Computed values

Formula & System & Theory & Remark & ¹⁷O quadrupole coupling constant (C_Q) [MHz] \\
\hline
amorphous phase of In-Ga-Zn-O with 5:1:6 cation stoichiometry & O atom (bonded to 4 In; 3.71 Å from the defect) at an O vacancy holding one H (charge -1; as H on metal; the missing O was bonded to 1 In, 1 Ga and 1 Zn; nearest metals In at 1.7 Å, In at 2.0 Å, In at 2.3 Å, Zn at 2.3 Å and Zn at 3.7 Å) & LAK on r2SCAN geometries & such values missed their lab check; a learned potential made the glass; the structure isn't a minimum in HSE06; metals trap two of the electrons, and in HSE06 such forms are almost never as stable as charge +1 & -2.38 \\